PET-MAD-S 1.6+D3(BJ) (machine-learned potential) gives KSbS2 (C2/c) (ε_[010] = -0.75%, uniaxial) a cell volume per atom of 28.4 Å³ per atom. GGA-PBEsol gives ordered Cd0.2Mg0.8S0.2Se0.8 (Imm2) a calculated bandgap energy of 1.96 eV. PBEsol+U gives VAu3SSe3 (R3m) a CBM effective mass of 0.51 mₑ. GGA-PBEsol predicts that Ga2AlBSb4 (R3m) has a bulk modulus of 59 GPa. GGA-PBEsol gives NaAlSiSe4 (I-4) a lowest ω_opt(Γ) (< 0 if imaginary) of 60.01 cm-1, an average high-frequency dielectric constant of 5.652, a directionally averaged long-wavelength refractive index of 2.377 and a Δn (n_e − n_o) of -0.037. GAM predicts that Hg7PbSSe7 (P3m1) has a cell volume per atom of 33.4 Å³ per atom. rev-vdW-DF2 predicts that Ni4AuPdRh2Ge4 (I4mm) (biaxially strained by +0.8% in the (001) plane) has an electronic density of states near the Fermi level (within about 0.4 eV) of 0.337 states/eV per atom. r2SCAN+D3(BJ)-ATM predicts that RbHS (P2_1/m) (biaxially strained by +1.5% in the (010) plane) has a lowest ω_opt(Γ) (< 0 if imaginary) of 35.61 cm-1, an average high-frequency dielectric constant of 2.660 and a directionally averaged long-wavelength refractive index of 1.631. r²SCAN gives Cs2SrPbCl6 (Fm-3m) (remark: doubtful: two programs disagree under PBEsol) a reciprocal of the direction-averaged inverse hole effective mass of 0.859 mₑ. HSE gives HfRh4Zn2Si (P4/mmm) an elastic stiffness coefficient c33 of 277.6 GPa, an elastic stiffness coefficient c44 of 91.33 GPa, a polycrystalline Poisson's ratio ν (Hill average) of 0.326, an isotropic aggregate V_P of 5.419 km s⁻¹, an aggregate shear-wave velocity V_S of 2.756 km s⁻¹ and a θ_D from the mean sound velocity of 382.5 K. PET-MAD-S 1.6+D3(BJ) (machine-learned potential) predicts that AlBNP (P3m1) (P = 5 GPa) has a cell volume per atom of 11.0 Å³ per atom. r2SCAN+D3(BJ) predicts that AlGa2Te3 (C2/m) (ε_[010] = -1.2%, uniaxial) has an energy difference ΔE with respect to the unstrained lattice of 0.937 meV/atom and a uniaxial stress σ (positive in tension) of -0.822 GPa. r2SCAN+D3(BJ) predicts that AgLaAs (P6_3/mmc) has a cell volume per atom of 23.4 Å³ per atom. sX-LDA predicts that TiGeO4 (Pmma) (2 + 2 superlattice) has a calculated bandgap energy of 3.85 eV. GGA-PBEsol gives SnMgTeO6 (P312) a static relative permittivity of 10.7. LDA predicts that CdGe3I8 (R-3m) (remark: doubtful: it includes the strain energy of another functional's geometry) has a mixing enthalpy with respect to R-3m GeI2 and R-3m CdI2 of 3.958 meV/atom.